pristine Cu(111), surface Cu atom (bonded to 9 Cu, and to C and W of the adsorbate; 0.1 Å above the adsorbate-free surface's top heavy atom; one of 2 alike) beside reacted W(CO)6 (split into C5O5W (on Cu) and CO (on Cu)), coverage = 1.14/nm2 by r²SCAN+rVV10 (remark: other products may be lower) → smallest bond length d(Cu–Cu) 2.51 Å, longest Cu–Cu bond 2.55 Å, length of the Cu-C bond to the adsorbed species 2.45 Å, length of the Cu-W bond to the adsorbed species 2.76 Å